Simulation summary

Crystal; Space group; Functional; Result
KBiMnCl6; P-31c; r2SCAN+U+rVV10; site-resolved magnetic moment (Mn) 4.50 μB
SiAs4Se8; F-43m; HSE06; calculated band-gap energy 1.03 eV
orthorhombic Co₂ScGeC; Cmcm; r²SCAN; ΔE_f -0.39 eV per atom
rhombohedral SmNaSe₂; R-3m; r2SCAN+rVV10; "Sm 5d electron count per atom (filled states) 1.8; Se 4p electron count per atom (filled states) 4.9; occupied Se 4p band center relative to the valence band maximum -1.55 eV"
tetragonal Ga₄MgBa₂Ge₃; P-4m2; r²SCAN; mean atomic volume 23.5 Å³/atom
Ni2MnIn; I4/mmm; r²SCAN; "absolute value of the nuclear quadrupole coupling constant of manganese 0.604 MHz; maximum manganese nuclear quadrupole resonance (NQR) frequency 0.181 MHz; V_zz(In) 0.92 ×10²¹ V/m²; In-site field-gradient asymmetry parameter 0.00; absolute value of the nuclear quadrupole coupling constant of indium 17.1 MHz; maximum indium nuclear quadrupole resonance (NQR) frequency 2.85 MHz"
orthorhombic GdKTe₂O₈; Cmcm; r²SCAN; average electron effective mass 0.55 m_e
orthorhombic Pt₃PdFe₂; Fddd; r²SCAN; "average QTAIM charge of Fe 0.87 e; average QTAIM charge of Pd -0.11 e; average QTAIM charge of Pt -0.55 e"
monoclinic PdSeBr₃; C2/c; r2SCAN+rVV10; "Pd 4d electron count per atom (filled states) 8.9; occupied Pd 4d band center relative to the valence band maximum -2.12 eV; Se 4p electron count per atom (filled states) 3.7; Br 4p electron count per atom (filled states) 5.3; occupied Br 4p band center relative to the valence band maximum -2.44 eV"
monoclinic BiBa₆Sb₂P; P2₁/c; r2SCAN+rVV10; "ratio of bulk modulus to shear modulus 2.81; longitudinal sound velocity 2.79 km/s; shear-wave speed c_s 1.37 km/s; average sound velocity 1.54 km/s; Θ_D 128 K; lower limit of lattice thermal conductivity 0.24 W/m·K"
Ti2Co2Ni; Cmcm; r2SCAN with spin–orbit coupling; net spin magnetization 0.06 T
rhombohedral Fe₇Mn₂Hf₃; R-3m; r²SCAN; "mean Hf Bader volume 14.5 Å^3; mean Mn Bader volume 13.7 Å^3; mean Fe Bader volume 14.1 Å^3"